Formula	Symmetry	Case	Functional	Remark	Result
indium phosphide	#216	recoiling P atom, primary knock-on atom with 4 bonds to indium, 0 K simulation cell of 144 atoms, launched roughly 3° off [110] and 33° from head-on toward a bonded neighbor, launch line passing 0.2 Å from the phosphorus atom 4.2 Å ahead	r2SCAN molecular dynamics	may be off, as a trajectory didn't conserve energy well	peak displacement of the struck atom (15.7 eV recoil) 5.28 Å
antimony telluride	-	recoiling Te atom, tetradymite structure, primary knock-on atom coordinated by 3 Sb, 140-atom simulation cell at 0 K with the r2SCAN+rVV10 lattice, Miller-Bravais recoil direction [0.93 -1 0.07 0.06], 19° from the nearest bond direction, straight-line path passing 1.0 Å from the Sb atom 2.8 Å ahead	r2SCAN molecular dynamics	-	peak displacement of the struck atom (6.91 eV recoil) 1.38 Å; peak displacement of the struck atom (9.95 eV recoil) 1.91 Å; peak displacement of the struck atom (14.3 eV recoil) 2.99 Å; peak displacement of the struck atom (17.2 eV recoil) 3.39 Å; peak displacement of the struck atom (18.8 eV recoil) 4.49 Å; peak displacement of the struck atom (20.6 eV recoil) 5.40 Å
disilicon dinitride oxide	-	recoiling Si atom, sinoite-type, a > b > c, 3 N + 1 O coordinated site, 200 atoms, T = 0 K, PKA direction [-1 -0.34 0.94], 36° off the closest bond, passing 0.9 Å from the N atom 3.8 Å ahead	r2SCAN molecular dynamics	-	peak displacement of the struck atom (35.7 eV recoil) 6.66 Å
aluminum nitride	#186	recoiling Al atom, wurtzite phase, primary knock-on atom with 4 N nearest neighbors, 192-atom simulation cell, T = 0 K, initial velocity along [-0.73 1 -0.27 -0.28], 43° from the vector to a nearest neighbor, aimed 1.0 Å wide of the N atom 3.5 Å ahead	r2SCAN molecular dynamics	-	peak displacement of the struck atom (11.9 eV recoil) 1.58 Å; peak displacement of the struck atom (14.3 eV recoil) 1.76 Å; peak displacement of the struck atom (17.2 eV recoil) 1.91 Å; peak displacement of the struck atom (20.6 eV recoil) 2.05 Å; peak displacement of the struck atom (24.8 eV recoil) 2.19 Å; peak displacement of the struck atom (29.7 eV recoil) 2.41 Å
tungsten disulfide	-	recoiling W atom, 2H polytype, bonded to 6 S, 150-atom supercell at 0 K, r2SCAN+rVV10 lattice, recoil along [-1 0.73 0.27 -0.02], 55° off a bond direction, passing 0.8 Å from the W atom 3.1 Å ahead	r2SCAN molecular dynamics	-	peak displacement of the struck atom (6.91 eV recoil) 0.87 Å; peak displacement of the struck atom (11.9 eV recoil) 1.21 Å; peak displacement of the struck atom (17.2 eV recoil) 1.83 Å; peak displacement of the struck atom (20.6 eV recoil) 1.91 Å; peak displacement of the struck atom (24.8 eV recoil) 2.01 Å; peak displacement of the struck atom (29.7 eV recoil) 2.11 Å
IGZO	-	recoiling O atom, Ga/Zn-ordered layered cell with b shortest and c longest, coordinated by 2 Ga and 2 Zn, 182-atom cell, 0 K, kick direction [0.08 1 0.03], 40° off the closest bond direction, missing the O atom 3.2 Å downrange by 0.6 Å	r2SCAN molecular dynamics	may be off, as a trajectory didn't conserve energy well	peak displacement of the struck atom (15.7 eV recoil) 2.74 Å; peak displacement of the struck atom (17.2 eV recoil) 3.92 Å
silicon carbide	#186	recoiling Si atom, 4H, one of the inequivalent lattice sites of the polytype, 4 bonded C neighbours, 192-atom cell, T = 0 K, recoil direction ≈3° off [11-20], 37° off the direction to a bonded neighbour, passing 0.2 Å from the Si atom 3.1 Å ahead	r2SCAN molecular dynamics	-	peak displacement of the struck atom (11.9 eV recoil) 1.32 Å; peak displacement of the struck atom (14.3 eV recoil) 1.48 Å; peak displacement of the struck atom (17.2 eV recoil) 1.64 Å; peak displacement of the struck atom (20.6 eV recoil) 1.80 Å; peak displacement of the struck atom (24.8 eV recoil) 1.97 Å; peak displacement of the struck atom (29.7 eV recoil) 2.16 Å
MoS2	-	recoiling Mo atom, 2H polytype, bonded to 6 S, 150-atom cell at 0 K, at r2SCAN+rVV10's lattice, kicked along [-1 0.73 0.27 -0.02], 55° from pointing at a bonded neighbour, on a line that passes 0.8 Å from the Mo atom 3.1 Å ahead	r2SCAN molecular dynamics	-	peak displacement of the struck atom (6.91 eV recoil) 0.87 Å; peak displacement of the struck atom (11.9 eV recoil) 1.60 Å; peak displacement of the struck atom (14.3 eV recoil) 1.72 Å; peak displacement of the struck atom (17.2 eV recoil) 1.83 Å; peak displacement of the struck atom (20.6 eV recoil) 1.95 Å; peak displacement of the struck atom (24.8 eV recoil) 2.10 Å